Simulation summary

crystal, system, method, remark, ¹⁷O quadrupolar coupling constant C_Q [MHz]
amorphous InGaZnO4 of low density (4.75 g/cm³), "O atom (bonded to 2 In and 1 Ga; 3.38 Å from the defect) at an O vacancy holding one H (charge +1; as H on metal; the missing O was bonded to 1 In, 1 Ga and 1 Zn; nearest metals Zn at 1.8 Å, Ga at 2.2 Å, In at 2.2 Å, Ga at 3.2 Å and Zn at 3.7 Å)", HSE06 on r²SCAN geometries, such values missed their lab check; a learned potential made the glass, 4.60